DFT results

## cubic ZnSe, defect pair of Cl on the Se site and N on the Se site, charge 0, Cs symmetry
RPBE at r2SCAN's lattice results
mean distance from N to 4 Zn neighbours (for the defect's N, 64-site cell, one k-point): 1.970 Å